With r2SCAN, we obtain for tetragonal BaAc$_2$BeS$_5$ (I4/mcm) a volume of 25 Å³ per atom.